Calculated properties

1. exchange reaction MoHCl₃(g) + SiH₄(g) → MoH₂Cl₂(g) + SiH₃Cl(g): PW6B95-D3(BJ)//ωB97X-D3(BJ) (remark: not checked against measurements) ΔH_rxn at 298 K 59.0 kJ mol⁻¹
2. wurtzite aluminium nitride, carbon-magnesium pair (C_N–Mg_Al), charge +1, spin 1/2, about C1 symmetry, nucleus: Al with 4 N at 1.87 to 1.96 Å, 2.91 Å from the atom with the most spin: HSE06 (remark: this charge is never the stable one) e²qQ/h of ²⁷Al 8.57 MHz, asymmetry parameter η 0.36, N↑ − N↓ in the atom's Voronoi cell 0.017 electrons, integrated s spin density inside the atomic PAW sphere 0.004 electrons, p-projected spin magnetization within the atom's PAW sphere 0.008 electrons, atomic d spin population ρ_d (PAW sphere) 0.002 electrons
3. HfSiO4 (I41/amd), P on Si's site next to Ti on Hf's site, charge -1, spin 1, about Cs symmetry, nucleus: Hf with 8 O at 2.12 to 2.31 Å, 3.6 Å from the atom with the most spin: r2SCAN on HSE06 geometries (remark: hardly checked against measurements for such a metal; the isotropic part lacks core polarization) A_iso(¹⁷⁷Hf) 1.48 MHz, ¹⁷⁷Hf dipolar HFC A_dip (A∥ = A_iso + 2A_dip) 0.11 MHz
4. zinc-blende SiGe (F-43m), C on Si's site next to interstitial H, an ordered alloy, net spin 1 μB at charge 0 and 0 μB at charge -1, in a metastable form at charge -1: HSE06 (remark: the same atoms are lower as another defect) total mass-weighted distortion ΔQ (0/-1) 2.81 amu^½ Å, largest shift in atomic position between the relaxed 0 and -1 charge states 0.26 Å
5. otherwise H-covered Si(111), band of the symmetric Si-H stretch of SiH2 bonded to Cl and Si (one mode per cell) at the reacting site after the step SiH2Cl2(g) → SiH2Cl* + Cl* (at two neighbouring top atoms (bare Si and bare Si)), 1.2 nm² cell: PBEsol (remark: the product may have lower forms) mean length of the bonds involved in the stretch 1.499 Å
6. amorphous In-Zn-O with In:Zn = 1:3, O atom (bonded to 1 In and 3 Zn; 3.08 Å from the defect) at an O vacancy (charge 0; the missing O was bonded to 1 In and 3 Zn; nearest metals Zn at 1.5 Å, Zn at 1.5 Å, In at 2.1 Å, Zn at 2.5 Å and Zn at 3.0 Å): HSE06 on r2SCAN geometries (remark: such values missed their lab check; a learned potential made the glass; it may ionize in a larger cell) C_Q(¹⁷O) 4.43 MHz
7. near-interfacial As-centered dangling bond (back-bond atoms: 2 Ga) in Al₂O₃-covered, As-terminated GaAs(001), 0.7 Å into the GaAs from interface 1, the upper As-terminated (001) face of GaAs against Al2O3, total charge 0, reaction: among the atoms of As• + HCl, a step that breaks Cl-H and forms As-H and Al-Cl: LC-ωPBE (remark: one path at one site in one model; a more direct path may be much lower; not checked against measurements) saddle-point energy relative to the neutral dangling bond and HCl at infinite separation 0.80 eV
8. N absorbed interstitially just beneath the Ti₅Si₃(0001) surface with Si/Ti termination, adsorbate density 4.2 N nm⁻² (2/cell), lowest-energy position of the weakest-bound atom for depths from 2.15 to 4.3 Å, remaining adsorbates on the surface: RPBE on rescaled rev-vdW-DF2 geometries (remark: the same calculation in rev-vdW-DF2 missed its lab check on pure metals; reference state: metastable, as a structure with one of the layer's atoms under the surface lies lower) energy relative to adsorbed N -2.87 eV
9. cubic yttrium sesquioxide (Ia3̄), diffusion of yttrium-site indium via yttrium vacancies, path: the lowest for long-range travel, charge -3: HSE06 (remark: a rival form or path lies close; not checked against measurements) lowest eigenvalue of the saddle-point elastic dipole tensor relative to the orientation-averaged ground state (positive for lattice expansion) -9.6 eV, intermediate principal value of the saddle-point elastic dipole tensor relative to the orientation-averaged ground state (positive = expansive) -0.2 eV, largest eigenvalue of ΔP_ij = P_ij(saddle) − ⟨P_ij(ground state)⟩ averaged over orientations (positive for lattice expansion) 10.3 eV
10. 2H-stacked MoS₂ (P63/mmc) in which tin substitutes for 4.17% of the molybdenum atoms (impurity density 7.7×10²⁰ cm⁻³), bulk layered crystal, periodic neutral dopants, undoped r2SCAN+rVV10 lattice, site symmetry mm2, no SOC: LAK on r2SCAN+rVV10 geometries (remark: not checked against measurements; another form is close in energy, and other methods may prefer it; one dopant per cell can't show mixed charge states) number of mobile carriers per dopant in the bands of the host 0.00
11. ceria (CeO2) (Fm-3m), interstitial Fe: DD-RSH-CAM (remark: a lower state may be missing; less sure for a partly filled d or f shell; r2SCAN misplaces the host's 4f levels; an unsure finite-size correction; a charge may not be stable; this method missed its lab check) ε(+6/+5) − E_v 0.50 eV, E_c − ε(+6/+5) 4.63 eV
12. hydroxylated α-quartz SiO₂(101̄0) with 7.6 vicinal silanols nm⁻², etch step (*O)2SiF2 + HF(g) + NH3(g) → (*O)SiF3 + *OH + NH3(g) (HF breaking the Si-O back bond, with NH3 as the proton's relay; once the site has reacted with 1 HF), cell area 1.31 nm²: r2SCAN+rVV10 vibrational zero-point correction to the saddle-point energy relative to the infinitely separated reactants 0.17 eV, zero-point correction ΔE_ZPE to the energy of reaction from isolated reactants to isolated products 0.10 eV
13. gaseous Mo(OH)2, name: dihydroxomolybdenum: G0W0@ωB97X-D3(BJ)//ωB97X-D3(BJ) (remark: not checked against measurements) negative of the energy of occupied level 7 relative to vacuum, counted from the highest, degenerate levels grouped 12.7 eV, negative of the energy of occupied level 8 relative to vacuum, counted from the highest, degenerate levels grouped 16.1 eV, negative of the energy of occupied level 9 relative to vacuum, counted from the highest, degenerate levels grouped 16.7 eV, negative of the energy of occupied level 10 relative to vacuum, counted from the highest, degenerate levels grouped 29.9 eV
14. amorphous In-Ga-Zn oxide (In:Ga:Zn = 1:3:6), Zn atom (bonded to 4 O; to 5 O without the defect; 3.08 Å from the defect) at an O vacancy holding one H (charge -1; as H on metal; the missing O was bonded to 1 Ga and 3 Zn; nearest metals Zn at 1.7 Å, Ga at 1.8 Å, Zn at 2.1 Å, Zn at 2.1 Å and Ga at 3.4 Å): r²SCAN (remark: not checked against measurements; a learned potential made the glass; it may ionize in a larger cell; metals trap two of the electrons, and in HSE06 such forms are almost never as stable as charge +1; without the cell's charged background, about 0.2 eV higher per unit of positive charge; with the core hole its sign may differ) Zn 1s BE shift (initial state only) vs. mean Zn BE of the defect-free film -0.18 eV, change in the atom's initial-state Zn 1s binding energy on introducing the defect -0.03 eV
15. wurtzite AlN co-doped with Zn (4.17% of cation sites) and Sn (4.17% of cation sites), zero pressure, single Al₄₄Zn₂Sn₂N₄₈ SQS realization, lowest switching path found with all atoms free to move independently, 48 f.u.: r²SCAN (remark: not checked against measurements) polarization switching barrier 87.3 meV per formula unit
16. β-gallium sesquioxide, calcium-lithium pair (Ca_Ga–Liᵢ), charge +1, spin 1/2, on the Ga site with 6 O at a mean 2.00 Å, about C1 symmetry, nucleus: O with 3 Ga at 1.86 to 1.95 Å, 2.77 Å from the atom with the most spin: HSE06 ¹⁷O A_iso -7.37 MHz, ¹⁷O anisotropic HFCC A_aniso (A∥ = A_iso + 2A_aniso) -7.01 MHz, ¹⁷O quadrupolar coupling constant C_Q 6.77 MHz, asymmetry parameter η 0.13, N↑ − N↓ in the atom's Voronoi cell 0.037 electrons, integrated s spin density inside the atomic PAW sphere 0.001 electrons
17. dissociation of Ni(CH₃CH(CH₃)NCHCHNC(CH₃)CH₃)* into Ni* and CH₃CH(CH₃)NCHCHNC(CH₃)CH₃* on Al-terminated Ni₂Al₃(101̄1): harmonic transition-state theory on RPBE//rev-vdW-DF2 log10(k_1/s⁻¹), forward step, T = 200 °C 6.5, log10(k_1/s⁻¹), forward step, T = 300 °C 7.6, log10(k_1/s⁻¹), forward step, T = 400 °C 8.3, base-10 logarithm of the per-site reverse rate constant in s⁻¹ at 300 °C and unit coverages 3.0
18. a 6-atom Pd cluster on bare β-Si3N4(0001), lowest form found, unreacted with the surface: PBEsol (remark: the same calculation in r2SCAN+rVV10 missed its lab check; a larger cell may hold a lower, longer shape; the surface is metastable, as it has a lower form; the flat form isn't level) binding energy per atom relative to isolated adatoms (positive = bound) -0.20 eV, E_detach (one atom to an isolated adatom) -0.20 eV, formation energy per atom relative to the bulk metal 0.13 eV, cohesive energy per atom of the adsorbed cluster, including its bonding to the surface, vs. free atoms (positive = bound) 4.31 eV, E_4 + E_2 − E_N (adsorbed clusters, N the total number of atoms) -0.42 eV, E_3 + E_3 − E_N (adsorbed clusters, N the total number of atoms) -0.70 eV
19. amorphous In-Ga-Zn oxide (In:Ga:Zn = 4:1:1), Ga atom (bonded to 4 O at 1.79 to 1.89 Å), defect-free, quenched sample 6: HSE06 on r2SCAN geometries (remark: such values missed their lab check; a learned potential made the glass) ⁷¹Ga QCC (C_Q) 22.2 MHz
20. amorphous In-Zn-O with In:Zn = 1:2, In atom (bonded to 5 O at 2.13 to 2.20 Å), pristine structure from quench run 6: HSE06 on r2SCAN geometries (remark: such values missed their lab check, which had only other elements; a learned potential made the glass) ¹¹⁵In quadrupole coupling C_Q (eQV_zz/h) 262 MHz
21. gas-phase dissociative ionization e⁻ + WCp(CO) → WCp⁺ + CO + 2 e⁻: CCSD(T)//ωB97X-D3(BJ) (remark: not checked against measurements; a ground state's spin is unsure) thermodynamic threshold energy at 0 K 8.51 eV
22. fluorinated w-ZnO(101̄0), 11.9 F nm⁻², surface Zn atom (bonded to 2 F and O, and to S of the adsorbate; 0.2 Å below the adsorbate-free surface's top heavy atom) beside intact adsorbed EtSH, at a coverage of 0.75/nm²: r2SCAN ΔSCF on r2SCAN+rVV10 geometries (remark: its lab check passed, but had no case like this; the surface is metastable, as it has a lower form; a bond of the surface opens) binding energy offset of the zinc 2p3/2 photoemission peak from the substrate's own peak 0.84 eV, ΔBE_initial(Zn 2p3/2) vs. substrate peak 0.30 eV, final-state contribution to the Zn 2p3/2 core-level shift relative to the substrate peak 0.54 eV
23. monoclinic HfO₂(1̄11) hydroxylated to 2.3 terminal OH/nm² and 2.3 bridging OH/nm², with 2.3 H₂O/nm², reaction O-H* + HfCl4 → O-HfCl3* + HCl (first ligand exchange), cell area 1.31 nm²: r2SCAN+rVV10 position of the slab's highest filled level on the vacuum scale prior to the reaction step -6.56 eV, E_LUMO of the slab vs. vacuum (before the step) -1.74 eV
24. decomposition of SiCl₄* to SiCl₃* + Cl* on Ni/Si-terminated NiSi(111) preloaded with 6.9 Cl/nm², supercell area of 1.16 nm²: rev-vdW-DF2 (remark: this method missed its lab check on clean surfaces' barriers; the saddle has no imaginary mode on a rigid slab; the saddle is mainly another motion than the bond's breaking) activation barrier relative to the adsorbed reactant 2.06 eV, saddle-point energy with respect to the gaseous reactant 1.69 eV, coverage-induced shift of the transition-state energy from its clean-surface value, both relative to the gas phase 1.58 eV
25. SiH₃Cl(ads) → SiH₃(ads) + Cl(ads) on Si-terminated TaSi₂(101̄2) at an Cl precoverage of 9.2 nm⁻², supercell area of 1.53 nm²: r2SCAN+rVV10//rev-vdW-DF2 (remark: the same calculation in rev-vdW-DF2 missed its lab check on clean surfaces' barriers; the surface itself rearranges; the layer rearranges into a higher form than its reference, and a lower one may exist; an adsorbed state may be short-lived; the layer has a lower arrangement that the search missed; the barrier may be too high, as the path starts above the reactants' lowest state; counts from the reactant's rearranged layer; the top may be too high, as its layer is in a higher form than the reactant's; may include a further rebuilding of the surface; the layer is metastable) activation barrier for the back reaction starting from separately adsorbed products 1.40 eV
26. Al₂O₃/Al₀.₂₅Ga₀.₇₅N(0001) stack, Al atom (bonded to 4 O at 1.73 to 1.81 Å; 2.2 Å from the defect's centre; 2.6 Å into the amorphous Al2O3 from the interface at the Ga face (0001) of Al0.25Ga0.75N) at an O vacancy (charge +2; 3.0 Å into the amorphous Al2O3 from the interface at the Ga face (0001) of Al0.25Ga0.75N) in a stack: HSE06 ΔSCF (remark: atoms' shifts narrowly missed their lab check; one small model of the interface; the glass has partly ordered; the frozen core made Al's shifts 12% off in test molecules) ΔBE (Al 2p, same atom, with defect minus without) 1.15 eV
27. gaseous SnI, name: tin monoiodide: binary-encounter-Bethe (BEB) theory on G0W0 levels//ωB97X-D3(BJ) (remark: not checked against measurements) electron energy at the ionization cross section maximum 46 eV
28. Hf₀.₅Zr₀.₅O₂:Ho (Pca2₁, 12.5% cation-site substitution, 3.12% of O sites vacant for charge balance), relaxed lattice parameters and positions (zero stress), one Hf₁₄Zr₁₄Ho₄O₆₂ SQS, no configurational averaging: r2SCAN+rVV10 mean static k value at fixed strain 24.1, static dielectric constant along the long a axis at fixed strain 20.4, static dielectric constant along b at fixed strain 24.0, ε_c at fixed strain (static, polar axis) 27.9
29. clean Mo(110) surface, O atom (bonded to C and Si, and to Mo of the surface; one of 2 alike) of intact adsorbed (3-aminopropyl)triethoxysilane, at a coverage of 0.65/nm²: RPBE ΔSCF on r2SCAN+rVV10 geometries (remark: its lab check passed, but had no case like this) O 1s binding energy (referenced to the Fermi level, calibrated to one measured line) 532.98 eV
30. Al3Sc (Pm-3m), randomly placed Rh atoms on Al sites, 2.9 per 100 lattice sites, or 4% of the Al sites, atoms at rest, averaged over directions: r2SCAN + Kubo-Greenwood on PBEsol geometries ρ_res 47.2 μΩ·cm, residual resistivity per unit defect concentration 16 μΩ cm per % of sites
31. a shorted capacitor of polar (Pca21) Hf0.5Zr0.5O2 (001) between RuAl(110) electrodes, 8 cation planes thick, ordered alloy, CsCl-type RuAl strained to fit the film, abrupt single-domain model, polarization counted from cubic fluorite, with 1/2 O removed and 1/2 N added for each outermost cation at its top interface, polarized away from the top interface, at the interface that the polarization points away from: r2SCAN+rVV10 (remark: not checked against measurements) height of the film's outermost O atom relative to its last cation plane 1.73 Å
32. polar orthorhombic (Pca21) Hf0.25Zr0.75O2 with Ti on 3.12% of the cation sites, stress-free, one quasi-random Zr24Hf7TiO64 cell, single domain, axis 1 the long one and 3 along the polarization as counted from fluorite: r2SCAN+rVV10 (remark: not checked against measurements) C11 361 GPa, C22 388 GPa, C33 377 GPa, C23 122 GPa, C13 101 GPa, C12 136 GPa